Computed values

α-cristobalite SiO2(101) surface with 4.9 single silanol groups per nm², band of the Si-O stretch of OH bonded to Hf and Si (mixed with the torsion of OH bonded to Si; 2 modes per cell) at the reacting site before the step Hf-O-H* + ZnEt2 → Hf-O-ZnEt* + C2H6 (earlier: HfCl4 binds at O-H and loses Cl as HCl, then H2O replaces the grafted group's Cl with OH, releasing HCl (three times)), 1.6 nm² per periodic cell by DFT (PBEsol) => mean bond length ⟨r⟩ of the stretching bonds 1.679 angstrom